Computed values

We ran r2SCAN meta-GGA on AuSrSi₃ (space group No. 107) and found that its shear modulus is 47 GPa and its Young's modulus is 119 GPa. When Al₃AgP₂Te₂ (space group No. 115) is calculated with r²SCAN+rVV10, the formation energy is -0.51 eV per atom. We ran r2SCAN meta-GGA on BiTi₆₃ (space group No. 42) and found that its theoretical band gap is 0.00 eV. We ran r²SCAN+rVV10 on In₃SbS₆(101) (space group No. 11) and found that its surface energy is 0.29 J/m². We ran r2SCAN meta-GGA on YLiI₄ (space group No. 10) and found that its net magnetic moment is 0.00 μB per atom. When Ni3TeSe (space group P21/m) is calculated with r²SCAN+rVV10, the density is 8.11 g/cm³, the energy above competing phases is 56 meV/atom, the cohesive energy is 4.16 eV/atom and the states at Fermi level is 0.60 per eV per atom. We ran r²SCAN, against HSE06's band edges on In_Zr in Ti₃Zr₅Pb₈O₂₄ (space group No. 6) and found that its peak of the defect's emission is 2.51 eV and its defect's classical barrier to capture is 1.80 eV. When Sc11RhW12O48 (space group P2/m) is calculated with r²SCAN+U, the volume is 11.6 Å³ per atom. We ran r2SCAN meta-GGA on the (010) surface of Ca2Ga2O5 (space group Ima2) (remark: on (010), next to Ga and O) and found that its energy of H2's fragments side by side in r2SCAN is -1.08 eV. We ran r²SCAN+rVV10 on CuSe2 (space group Pa-3) and found that its density is 6.49 g/cm³, its energy above competing phases is -19 meV/atom, its cohesive energy is 3.32 eV/atom and its states at Fermi level is 0.57 per eV per atom. We ran r2SCAN meta-GGA on SnNiEr(201) (space group No. 62) (no spin) and found that its work function is 3.67 eV. When Al₈BC₅ (space group No. 166) is calculated with r2SCAN meta-GGA, the formation energy is -0.15 eV per atom. When antimony thiophosphate(001) (space group No. 2) is calculated with r²SCAN+rVV10, the surface energy is 0.12 J/m². When Sn₁₆GaBe₁₅P₃₂ (space group No. 81) is calculated with HSEsol, the net magnetic moment is 0.00 μB per atom. We ran r²SCANh on Mo₈Sc₇FeBa₁₆O₄₈ (space group No. 139) and found that its theoretical band gap is 0.00 eV. We ran r2SCAN meta-GGA on V₃GaZn₂O₁₁ (space group No. 2) and found that its bulk modulus is 137 GPa.